Q: What does r2SCAN give for Au4Er [#87] (remark: 4f moments left out)?
A: The net moment is 0.00 μB per atom.

Task: estimate the r2SCAN result for LiLu3O4 [#221].
Answer: net moment 0.00 μB per atom

Q: What does r2SCAN give for LuCo4B4 [P42/n] (remark: the magnetic order is undecided)?
A: The net moment is 0.00 μB per atom.

Q: What does r2SCAN+rVV10 give for W2O2Cl3F [Cm]?
A: The net moment is 0.00 μB per atom.

Q: What does r2SCAN give for Al9BaIr2 [#191]?
A: The net moment is 0.00 μB per atom.

Task: estimate the PBE result for Be3Cu [#194].
Answer: net moment 0.00 μB per atom

Q: What does r2SCAN give for B5F3GeO7 [#9]?
A: The net moment is 0.00 μB per atom.

Task: estimate the r2SCAN result for Ba3Bi4O12Rb [#229].
Answer: net moment 0.00 μB per atom

Task: estimate the r2SCAN result for F9Hg6PTe4 [#156].
Answer: net moment 0.00 μB per atom

Q: What does r2SCAN+D4 give for AsHSi2 [#62]?
A: The net moment is 0.00 μB per atom.

Task: estimate the r2SCAN result for CaSc3N4 [Pm-3m] (remark: the magnetic order is undecided).
Answer: net moment 0.06 μB per atom

Q: What does r2SCAN+rVV10 give for Cl2OSc2 [#164]?
A: The net moment is 0.00 μB per atom.